Calculated properties

With PET-OMat-S (machine-learned potential), we obtain for Pb_Mg in Ba2MgAl7 (space group P-4m2) (1 in 4) a substitution energy of 0.05 eV.

Calculations on Zn_Ga (site 1 of 3) in Ga3AlN3P (space group Pm) (1 in 12) with MS-B86bl (remark: doubtful: it includes the strain energy of another functional's geometry) yield a substitution energy of 0.71 eV.

With mBEEF, we obtain for Pd_Ni (4-fold site) in Ca2Ni3GaSi4 (space group C222) (1 in 9) (remark: doubtful: it includes the strain energy of another functional's geometry) a substitution energy of -0.81 eV.

Calculations on Sb_W in W2C (space group P-31m) (1 in 18) with DFT-PBEsol yield a substitution energy of 4.02 eV.

Calculations on Mo_Ti in L12 TiAl3 (space group Pm-3m) (1 in 8) with SevenNet-0 (machine-learned potential) yield a substitution energy of 0.68 eV.

Calculations on Mo_Nb in Cr3Si-type Nb3Rh (1 in 24) with BEEF-vdW (remark: doubtful: it includes the strain energy of another functional's geometry) yield a substitution energy of 0.37 eV.

Calculations on S substituting for Te in Ge3Se2Te (space group P21/m) (1 in 8) with DFT-PBEsol yield a substitution energy of -0.33 eV.

With DFT-PBEsol, we obtain for Cd_Au (site 2 of 2) in Tl2Au4S3 (space group Pmmn) (1 in 16) a substitution energy of 0.35 eV.

With optB88-vdW, we obtain for Cd_W in W (1 in 32) (remark: doubtful: it includes the strain energy of another functional's geometry) a substitution energy of 2.31 eV.

With DFT-HSE06, we obtain for Pd_Ir in CrIr (space group P-6m2) (1 in 18) a substitution energy of 1.12 eV.

With MS0, we obtain for Nb substituting for Ta in TaMo2CrN2 (space group P4mm) (1 in 4) (remark: doubtful: it includes the strain energy of another functional's geometry) a substitution energy of -0.12 eV.

With DFT-HSE06, we obtain for Pb_Al (site 1 of 6) in RuCu3Al6 (space group P3m1) (1 in 18) (remark: doubtful: it includes the strain energy of another functional's geometry) a substitution energy of 1.57 eV.

With DFT-HSE06, we obtain for Ba_Na in Rb2Na2ThO4 (space group C2/m) (1 in 6) (remark: doubtful: it includes the strain energy of another functional's geometry) a substitution energy of -0.25 eV.

With r²SCAN+SOC, we obtain for Bi_Sn (next to 2 Ag and 5 Au) in Au7AgIn6Sn2 (space group Pmm2) (1 in 4) (remark: doubtful: it includes the strain energy of another functional's geometry) a substitution energy of 0.40 eV.

With DFT-HSE06, we obtain for Hg_Al in Ta2AlC MAX phase (space group P6_3/mmc) (1 in 8) a substitution energy of 1.10 eV.

Calculations on Co substituting for Pd (next to 7 Ge and 1 Pd) in Pd3Ge4 (space group R-3m) (1 in 12) with DFT-r2SCAN yield a substitution energy of 0.46 eV.